Simulation summary

r²SCAN+rVV10 gives the cubic SrF2(110)/cubic CaS(100) interface a work of interfacial separation of 0.859 J/m^2, a shortest distance across the interface of 2.43 Å and a dipole-induced potential shift at the interface of -1.87 eV.

r²SCAN+rVV10 with HSE06 band edges predicts that a trigonal La2O3(0001)/tetragonal TlInSe2(110) junction has a valence-band offset (La2O3 minus TlInSe2) of -1.76 eV and a conduction-band offset (La2O3 minus TlInSe2) of 2.57 eV.

r²SCAN+rVV10 gives the ilmenite-type ZnTiO3(10−14)/Pb(001) interface (remark: this method failed a lab check: a work of adhesion's change between two substrates) a work of separation (WoS) of 0.450 J/m^2, a metal–substrate work of adhesion Wa (not exceeding 2σ_metal) of 0.451 J/m^2 and an angle of contact of 91.8 °.

r²SCAN+rVV10 gives P63mc MoN(10-10) on Im-3m W(110), fit 2 a work of interfacial separation of 4.88 J/m^2, a shortest distance across the interface of 1.97 Å and a contact potential across the interface of -0.327 eV.

r²SCAN+rVV10 gives the body-centered cubic Na(110)/CsCl-type YbPd(110) interface a work of interfacial separation of 0.887 J/m^2, a shortest distance across the interface of 2.89 Å and a contact potential across the interface of -0.299 eV.

r²SCAN+rVV10 gives the tetragonal AlInAs2(001) [zincblende (100)]/tetragonal Cu2WS4(001) interface a work of interfacial separation of 0.287 J/m^2, a shortest distance across the interface of 2.93 Å and a dipole-induced potential shift at the interface of 0.154 eV.

r²SCAN+rVV10 gives the hexagonal SrAg5(11-21)/M'-type GdTaO4(001) interface a shortest distance across the interface of 2.47 Å and a dipole-induced potential shift at the interface of -0.211 eV.

r²SCAN+rVV10 with HSE06 band edges gives a monoclinic TaON(100)/monoclinic ZrS3(001) junction a valence-band offset (TaON minus ZrS3) of -1.10 eV and a conduction-band offset (TaON minus ZrS3) of 0.0160 eV.

r²SCAN+rVV10 predicts that Fm-3m Ag(111) on Fm-3m Mg2Sn(111) (remark: this method failed a lab check: work of separation) has a work of interfacial separation of 1.33 J/m^2.

r²SCAN+rVV10 gives Fm-3m Li2Se(110) on I-42d CuGaSe2(101) a work of interfacial separation of 0.668 J/m^2, a shortest distance across the interface of 2.41 Å and a dipole-induced potential shift at the interface of -1.09 eV.

r²SCAN+rVV10 gives monolayer α-In2Se3 (octahedral In down) supported on Ru(10-11) (remark: the sheet didn't stay whole) a Wad (unrelaxed) of 3.28 J/m^2, an interlayer distance of 1.77 Å, a work function Φ of the contact of 5.12 eV and a change in vacuum level upon adsorption of the 2D material of -0.914 eV.

r²SCAN+rVV10 gives the bct In(101)/trigonal Co2AlSi2(01-11) interface, fit 3 a work of interfacial separation of 1.88 J/m^2, a shortest distance across the interface of 2.60 Å and a contact potential across the interface of -0.738 eV.

r²SCAN+rVV10 with HSE06 band edges predicts that MoTeS on Mo0.75W0.25S2 (remark: this method failed a lab check: barrier for holes) has a valence-band offset (Mo0.75W0.25S2 minus MoTeS) of 0.0481 eV.

r²SCAN+rVV10 predicts that the hexagonal SrAgP(10-10)/hexagonal MoTe2(0001) interface has a work of interfacial separation of 0.422 J/m^2, a shortest distance across the interface of 2.86 Å and a dipole-induced potential shift at the interface of -0.742 eV.

r²SCAN+rVV10 with HSE06 band edges predicts that a rhombohedral LiRhO2(0001)/cubic SrTiO3(110) junction has a valence-band offset (LiRhO2 minus SrTiO3) of 2.10 eV and a conduction-band offset (LiRhO2 minus SrTiO3) of 2.14 eV.

r²SCAN+rVV10 predicts that P42/ncm AuBr(001) on Pm-3m BaSnO3(100), fit 2 has a work of interfacial separation of 0.316 J/m^2, a shortest distance across the interface of 3.09 Å and a dipole-induced potential shift at the interface of -0.257 eV.

r²SCAN+rVV10 with HSE06 band edges predicts that P4/mmm BaNb7O9(001) on P63mc InN(11-20) (remark: this method failed a lab check: a barrier's change between two metals on one substrate) has an electron Schottky barrier of -1.13 eV and a hole Schottky barrier of 1.82 eV.

r²SCAN gives the (110) surface of L12 Cu3Al [Pm-3m] a vacuum work function of 4.6 eV.

r²SCAN with hybrid band edges predicts that amorphous Si0.7Ta0.3O1.84N0.2 on GaN (remark: a learned potential made the glass; this method failed a lab check: barrier for electrons) has a conduction band offset (Si0.7Ta0.3O1.84N0.2 relative to GaN) of 2.35 eV.

a dielectric-dependent hybrid with spin–orbit coupling gives SrZr0.25Sn0.75O3/SrHfO3 on Ba0.5Ca0.5Hf0.75Ge0.25O3(001) (remark: this method failed a lab check: barrier for electrons) a conduction-band offset (SrHfO3 minus SrZr0.25Sn0.75O3) of 1.00 eV.

r²SCAN with HSE06 band edges predicts that the interface between Rh2Ge and Si(111) has an electron Schottky barrier of 0.709 eV and a hole Schottky barrier of 0.410 eV.

r²SCAN+rVV10 with HSE06 band edges predicts that the rhombohedral perovskite-type LaAlO3(10−14)/RuAl(110) interface has an electron Schottky barrier of 1.66 eV.

r²SCAN+rVV10 with HSE06 band edges gives a cubic GaP(100)/monoclinic Bi2O3(10-1) junction a valence-band offset (GaP minus Bi2O3) of 1.14 eV and a conduction-band offset (GaP minus Bi2O3) of 0.295 eV.

r²SCAN+rVV10 predicts that I-42d AgAlS2(110) on P-3m1 BaMg2As2(0001) has a work of interfacial separation of 0.901 J/m^2, a shortest distance across the interface of 2.39 Å and a dipole-induced potential shift at the interface of 1.52 eV.